Calculated properties

orthorhombic Sc5MgNi6 (Immm) | DFT (r2SCAN) | interband ε2 (3 eV): 13 | interband ε2 (5 eV): 11
orthorhombic Rb2LiVO4 (Cmc21) | DFT (r2SCAN) | nearest neighbours (V–O): 1.71 Å | nearest neighbours (Li–O): 1.88 Å | nearest neighbours (Rb–O): 2.86 Å
monoclinic Ti4CSb (C2/c) | DFT (r2SCAN) | field gradient Vzz (C): -0.65 ×10²¹ V/m² | field gradient's asymmetry (C): 0.61 | field gradient Vzz (Sb): 7.14 ×10²¹ V/m² | field gradient's asymmetry (Sb): 0.62 | quadrupole coupling size (Sb): 93.8 MHz | highest NQR line (Sb): 26.4 MHz
orthorhombic Ca3TeO4Br2 (Amm2) | DFT (r2SCAN) | energy above hull: 0.0 meV/atom | cohesive energy: 4.71 eV/atom | density: 4.10 g/cm³ | formation energy with spin-orbit coupling: -2.450 eV/atom
trigonal Y2Ir12P7 (P-3) | DFT (r2SCAN) | plasma frequency: 2.32 eV | rms Fermi velocity: 2.61 ×10⁵ m/s | resistivity times mean free path: 26.7 ×10⁻¹⁶ Ω m² | lowest plasma frequency: 1.98 eV | highest plasma frequency: 2.87 eV | resistivity times mean free path along best axis: 17.3 ×10⁻¹⁶ Ω m²
tetragonal K3Cu2Br2Cl5 (I4/mmm) | r2SCAN+U+rVV10 | magnetic moment: 0.00 μB per atom
C14H14CoO7 (C2/c) | r2SCAN+rVV10 | magnetic moment: 0.00 μB per atom
orthorhombic RhPt3Ga (Cmcm) | DFT (r2SCAN) | interband ε2 (3 eV): 16 | interband ε2 (5 eV): 6.2
monoclinic NiGe2 (nickel digermanide) (C2/m) | DFT (r2SCAN) | reflectance (450 nm): 56 % | reflectance (550 nm): 59 % | reflectance (633 nm): 63 % | reflectance (650 nm): 63 %
monoclinic V2Te2O9 (P21/c) | DFT (r2SCAN) | electron effective mass: 3.20 electron masses
orthorhombic YNi5As2 (Immm) | DFT (r2SCAN) | electrons per atom (filled shells, As 4p): 3.9 | band centre from the Fermi level (filled shells, As 4p): -5.07 eV
Ti2VIr (Ama2) | DFT (r2SCAN) | log moment slope with log volume: 6.02 | hydrostatic bulk modulus: 188 GPa